Calculated properties

compound & symmetry & case & functional & average volume per atom [Å3/atom] \\
\hline
AgNiTi₄ & P4/mmm, no. 123 & - & vdW-DF3-opt2 & 15.6 \\
NaScTe₂ & R3̄m, no. 166 & - & r2SCAN & 29.0 \\
AlBP2 & P3m1 & at 2.5 GPa & mBEEF & 15.5 \\
SrBaO2 & I41/amd & - & SOGGA11 & 20.0 \\